Calculated properties

rocksalt PbS, Er incorporated on the Pb sublattice, 1 out of 16 | r2SCAN (remark: doubtful) | net magnetic moment of the simulation cell (spin only): 2.205 μ_B | maximum local spin moment: 2.545 μ_B
KCNS [Pbcm], (0 1 0) surface plane, 13.1-Å-thick slab | PBEsol | EA: 1.9 eV
Rb2Te5 [C2/m], (0 0 1) surface plane, 15.3-Å-thick slab | PBEsol | ionisation energy: 3.4 eV
AgNi3In [C2/m] | PBEsol | ΔH_f: 0.1 eV atom⁻¹
Ag8Cu [P-1] | TM | computed band-gap energy: 0.0 eV
GaAl2N2P [P3m1], (11-20) surface plane, 5.0-Å-thick slab | HSE06 | EA: 3.8 eV
Ni3GaTe2, sheet | rev-vdW-DF2 | work function: 4.4 eV
BaZnTiSe4, (100) film, thickness t ≈ 12 Å (ordered-cell indices) | TM | ionisation energy: 5.8 eV
Sc2GaAlAs4 [Amm2] | LAK | computed band-gap energy: 1.1 eV
Zr5Ge3 [Fmmm], Ga incorporated on the Ge sublattice (9-fold site), 1 out of 12 | HSE06 | DOS near E_F (about ±0.4 eV): 0.685 states/eV per atom
La3In5 [Cmcm], Ga incorporated on the In sublattice (site 2 of 3), doped with 10% gallium | r2SCAN | DOS near E_F (about ±0.4 eV): 0.693 states/eV per atom
SrPdSi3 [Fmm2] | r2SCAN | DOS near E_F (about ±0.4 eV): 0.298 states/eV per atom
TiNb3Ga2, (010) film, about 13 Å thick (on the ordered crystal's own axes), with Al for the outermost Ga | r2SCAN | work function: 4.5 eV
Ag7AuAlGeSb [Cm] | PET-OMAD-S (machine-learned potential) | atomic volume: 17 Å³/atom
MgCdZn2Te4 [P3m1] | HSE06 | computed band-gap energy: 2.0 eV
Sc4PtNi2Au [R-3m], (11-20) surface, 11.4 Å film | r2SCAN+rVV10 | DOS near E_F (about ±0.2 eV): 0.686 states/eV per atom
Y3InS [Cmcm] | PET-OMat-S (machine-learned potential) | Voigt–Reuss–Hill shear modulus: 31.15 GPa | VRH-averaged elastic modulus E: 80.22 GPa | isotropic Poisson ratio (VRH): 0.288 | isotropic aggregate V_P: 4.492 km s⁻¹ | speed of sound (shear waves, polycrystal): 2.452 km s⁻¹ | elastic Debye temperature θ_D: 273.0 K
Cu3Au-type TiIr3, vanadium incorporated on the Ir sublattice, 1 out of 24 | SevenNet-l3i5 (machine-learned potential) | substitution energy: 0.4 eV
MnNi3 [I4/mmm], (1 0 0) surface plane, 7.0-Å-thick slab | r2SCAN | DOS near E_F (about ±0.2 eV): 0.781 states/eV per atom | spin polarization near E_F: -59.31 % | maximum local spin moment: 4.118 μ_B
Cs2PbSn2Te4 [C2/m], neutral Sn antisite on the Te site (5-fold site), 27-atom simulation cell | HSE06 | computed largest spacing between adjacent energy levels near the Fermi level: 0.398 eV | computed energy separation between the highest filled and lowest empty states: 0.398 eV | net magnetic moment of the simulation cell (spin only): 2 μ_B | maximum local spin moment: 0.534 μ_B
CaLa2Zn [P4mm] | PBEsol | elastic stiffness coefficient c13: 18.36 GPa | elastic stiffness coefficient c33: 43.60 GPa | elastic stiffness coefficient c44: 25.37 GPa | isotropic Poisson ratio (VRH): 0.214 | isotropic aggregate V_P: 3.248 km s⁻¹ | speed of sound (shear waves, polycrystal): 1.960 km s⁻¹
InGeS3 [P-31m], sheet, 1L | rVV10 | ΔH_f: -0.5 eV atom⁻¹
RbMgSb [P4/nmm] | LDA | harmonic mean of the directional hole effective masses: 0.463 m_0 | Voigt–Reuss–Hill shear modulus: 14.81 GPa | VRH-averaged elastic modulus E: 37.31 GPa | elastic stiffness coefficient c11: 57.36 GPa | elastic stiffness coefficient c12: 8.94 GPa
TiTaPt2Al4 [Pmm2], neutral Ta antisite on the Al site (site 2 of 4), 32-atom simulation cell | PBEsol | DOS near E_F (about ±0.4 eV): 0.650 states/eV per atom